Calculated properties

Cs₂PoCl₆ (No. 225) was studied in DFT-PBEsol, where its volume per atom equals 32 Å^3/atom. Within DFT-PBEsol, ordered In₀.₄Ga₀.₆P₀.₈Sb₀.₂ (No. 160) (-1.6% biaxial strain in the (0001) plane) is found to have a volume per atom of 23 Å^3/atom. ordered Si₀.₅Sn₀.₂₅Ge₀.₂₅ (No. 9) (+1% uniaxial strain along [001]) was studied in MS-PBEl, where its theoretical direct band gap equals 0.881 eV. MgAg₂SiSe₄ (No. 121) was studied in DFT-r2SCAN, where its volume per atom equals 25 Å^3/atom. Within HSE06+D3, SeP₂O₆F₂ (No. 147) is found to have a theoretical band-gap energy of 5.1 eV. Within DFT-HSE06, Rb₅AuO₂Te (No. 123) is found to have a volume per atom of 34 Å^3/atom. Si₆CSn₂Ge₃ (No. 5) (-1.6% biaxial strain in the (001) plane) was studied in DFT-r2SCAN (remark: doubtful: the gap is so narrow that the bands may be crossed or inverted), where its theoretical band-gap energy equals 0.1 eV. Within DFT-HSE06, Ti₂MoGa (No. 123) is found to have a bulk modulus of 154 GPa. Within r²SCAN+SOC, HfMoSi₂C₄ (No. 156) (+2% biaxial strain in the (0001) plane) is found to have a theoretical band-gap energy of 0.0 eV. BeZnGe₂As₄ (No. 82) was studied in HISS, where its theoretical direct band gap equals 2.016 eV. Within DFT-r2SCAN, V₄AuGa (No. 65) is found to have a cell length a of 4.428 Å, a b lattice parameter of 8.727 Å, a unit cell dimension c of 4.418 Å, a calculated density of 9.150 g/cc and a ⟨dNN⟩ of 2.561 Å. Within DFT-HSE06, Ba3FeBi2O9 (P-3m1) is found to have a frequency of the lowest Γ-point optical mode (negative values denote imaginary frequencies) of 68.42 1/cm. Sr₆Ca₂N₄Se (No. 160) (+1.6% biaxial strain in the (0001) plane) was studied in DFT-r2SCAN, where its volume per atom equals 27 Å^3/atom. Within TM, TiNbMoAl (No. 99) (+1.8% shear strain between [001] and [110]) is found to have a theoretical band-gap energy of 0.0 eV. Sr₃Y₂O₆ (No. 139) was studied in SevenNet-0 (machine-learned potential), where its ΔHf equals -3.0 eV per atom. LuSi2NbO8 (I-4m2) was studied in DFT-r2SCAN, where its stiffness matrix element C33 equals 493.6 GPa, its stiffness matrix element C44 equals 101.9 GPa, its ν (Hill average) equals 0.295, its polycrystalline longitudinal elastic wave velocity vl equals 7.924 km/s, its polycrystalline shear wave velocity equals 4.272 km/s and its Debye characteristic temperature from elastic data equals 640.8 K.